{"formula": "Mg2Zn5O7", "sg": "R3m", "xc": "MACE-MPA-0 (machine-learned potential)", "lowest optical phonon at the zone centre (negative if imaginary) [cm⁻¹]": 45.80}
{"formula": "NaCaNbBiO6", "sg": "No. 216", "xc": "MACE-MPA-0 (machine-learned potential)", "lowest optical phonon at the zone centre (negative if imaginary) [cm⁻¹]": -220.2}